Computed values

Compound; Symmetry; Functional; Result
cesium cadmium antimonide CsCdSb; P4/nmm; r2SCAN+rVV10; magnetic moment per atom 0.0 Bohr magnetons per atom
CsLuSc2Zr2N6; P-3m1; r²SCAN; heat of formation -1.8 eV atom⁻¹
cesium tungsten oxide Cs₂WO₄; Pnma; r²SCAN; volume 23 Å³/atom
Bi₄GeTe₇; P3̄m1; r2SCAN+rVV10; "shear modulus 21 GPa; Young's modulus of elasticity 51 GPa"
lutetium hafnium titanium carbide Lu₃Hf₂TiC₄; P3̄m1; r²SCAN; "mass density 10.13 g/cm3; energy above the lowest-energy combination of other phases 55 meV atom⁻¹; atomization energy per atom 6.81 eV atom⁻¹; Fermi-level density of states 0.39 per eV per atom"
ordered In₀.₉₃₇₅Al₀.₀₆₂₅N; I4̄3m; HSE; calculated Eg (with SOC) 0.72 eV
O₄Y₂; C2/m; r2SCAN+rVV10; "area-averaged γ of the equilibrium crystal shape (ECS) 0.96 J m⁻²; Wulff area fraction of the main facet family 45 %; flatness of the equilibrium crystal habit 1.55; equilibrium crystal shape (ECS) elongation 1.09; Wulff crystal sphericity 0.81; energy of formation of a 5 nm nanocrystal -3.144 eV atom⁻¹"
InVI3; Cmcm; r2SCAN+U; bulk modulus B0 18 GPa